Simulation summary

compound; space group; case; functional; mean initial-state Pd 3d5/2 core-level binding energy [eV]; range of initial-state Pd 3d5/2 binding energies across sites [eV]
PdCuBe; P4/mmm; element: Pd; r2SCAN, initial state alone; 336.22; 1.36